Simulation summary

Crystal  Symmetry  Case  Functional  Work of adhesion on sapphire(0001) (r2SCAN) [J/m²]  r2SCAN ratio of work of adhesion on sapphire(0001) to work of cohesion
HfMoNiB2  Imm2  partner: sapphire(0001)  DFT (r2SCAN)  2.61  0.38
B3 Hf18 Mo8  #12  partner: sapphire(0001)  DFT (r2SCAN)  2.13  0.41